DFT results

- 4H-silicon carbide, Mo interstitial (Mo_i), 4H polytype, charge +3, spin 3/2, about C3v symmetry, nucleus: C with 4 Si at 1.76 to 1.89 Å, 4.02 Å from the atom with the most spin, mean of 3 alike: PBEsol on HSE06 geometries (remark: the ground state is unsure) ¹³C isotropic hyperfine parameter a_iso 2.98 MHz, b(¹³C) (where A∥ = a + 2b) 1.04 MHz, net unpaired spin inside the atomic Voronoi polyhedron 0.027 electrons